Calculated properties

transition-state theory on r2SCAN+rVV10 with RPBE's prefactor gives one Mg adatom at the A step of Ni(111), the step with a square microfacet (remark: this method missed its lab check on barriers; only a scale, as the barrier is under 3 kT) a per-path rate constant for hopping along the foot of the step at 400 °C of 2.4e+11 s⁻¹.
transition-state theory on PBEsol predicts that one Zr adatom at the A step of Pt(111), the step with a square microfacet (remark: the same calculation in r2SCAN+rVV10 missed its lab check on barriers; the adatom is metastable, as it's lower once it enters or rearranges the surface) has a per-path rate constant for hopping along the foot of the step at 25 °C of 0.46 s⁻¹, a per-path rate constant for hopping along the foot of the step at 100 °C of 190 s⁻¹, a per-path rate constant for hopping along the foot of the step at 250 °C of 170000 s⁻¹ and a per-path rate constant for hopping along the foot of the step at 400 °C of 7.6e+06 s⁻¹.
transition-state theory on PBEsol gives a single Mn adatom at a B step (with a triangular microfacet) of Hf(0001) (remark: the same calculation in r2SCAN+rVV10 missed its lab check on barriers; functionals disagree on its spin; only a scale, as the barrier is under 3 kT) a per-path rate constant for hopping along the foot of the step at 25 °C of 5e+11 s⁻¹, a per-path rate constant for hopping along the foot of the step at 100 °C of 7.2e+11 s⁻¹, a per-path rate constant for hopping along the foot of the step at 250 °C of 1.1e+12 s⁻¹ and a per-path rate constant for hopping along the foot of the step at 400 °C of 1.4e+12 s⁻¹.
transition-state theory on PBEsol with r2SCAN+rVV10's prefactor predicts that one Mo adatom at the A step of Mg(0001), the step with a square microfacet (remark: the same calculation in r2SCAN+rVV10 missed its lab check on barriers; the adatom is metastable, as it's lower once it enters or rearranges the surface) has a per-path rate constant for hopping along the foot of the step at 25 °C of 310000 s⁻¹, a per-path rate constant for hopping along the foot of the step at 100 °C of 7.5e+06 s⁻¹, a per-path rate constant for hopping along the foot of the step at 250 °C of 2.9e+08 s⁻¹ and a per-path rate constant for hopping along the foot of the step at 400 °C of 2.2e+09 s⁻¹.
transition-state theory on PBEsol with r2SCAN+rVV10's prefactor predicts that a single Ag atom adsorbed at the B step edge (triangular microfacet) of Ir(111) (remark: the same calculation in r2SCAN+rVV10 missed its lab check on barriers) has a per-path rate constant for hopping along the foot of the step at 25 °C of 27000 s⁻¹, a per-path rate constant for hopping along the foot of the step at 100 °C of 1e+06 s⁻¹, a per-path rate constant for hopping along the foot of the step at 250 °C of 6.2e+07 s⁻¹ and a per-path rate constant for hopping along the foot of the step at 400 °C of 6.1e+08 s⁻¹.
transition-state theory on PBEsol with r2SCAN+rVV10's prefactor gives one Nb adatom at the A step of Re(0001), the step with a square microfacet (remark: the same calculation in r2SCAN+rVV10 missed its lab check on barriers) a per-path rate constant for hopping along the foot of the step at 25 °C of 6300 s⁻¹, a per-path rate constant for hopping along the foot of the step at 100 °C of 370000 s⁻¹, a per-path rate constant for hopping along the foot of the step at 250 °C of 3.7e+07 s⁻¹ and a per-path rate constant for hopping along the foot of the step at 400 °C of 4.9e+08 s⁻¹.
transition-state theory on PBEsol with r2SCAN+rVV10's prefactor gives a single Mg atom adsorbed at the B step edge (triangular microfacet) of Ag(111) (remark: the same calculation in r2SCAN+rVV10 missed its lab check on barriers) a per-path rate constant for hopping along the foot of the step at 25 °C of 6.5e+08 s⁻¹, a per-path rate constant for hopping along the foot of the step at 100 °C of 3.4e+09 s⁻¹, a per-path rate constant for hopping along the foot of the step at 250 °C of 2.2e+10 s⁻¹ and a per-path rate constant for hopping along the foot of the step at 400 °C of 6.4e+10 s⁻¹.
transition-state theory on PBEsol with r2SCAN+rVV10's prefactor gives one Mg adatom at the A step of Al(111), the step with a square microfacet (remark: the same calculation in r2SCAN+rVV10 missed its lab check on barriers) a per-path rate constant for hopping along the foot of the step at 25 °C of 2.3e+09 s⁻¹, a per-path rate constant for hopping along the foot of the step at 100 °C of 1e+10 s⁻¹, a per-path rate constant for hopping along the foot of the step at 250 °C of 5.9e+10 s⁻¹ and a per-path rate constant for hopping along the foot of the step at 400 °C of 1.5e+11 s⁻¹.